Computed values

PBEsol run on HfScGe4(010) surface (space group Amm2), 7.6 Å thin film finished: calculated energy gap = 0.00 eV
HSE06 run on In2Ag2SeTe3 (space group C2) finished: calculated energy gap = 0.92 eV
HSE06+D3(BJ) run on Ga3AlS3Se (space group Cm) finished: calculated energy gap = 2.10 eV
HSE12s run on AlW4Ta5(110) surface (space group P4/mmm), 6.9 Å thin film finished: calculated energy gap = 0.00 eV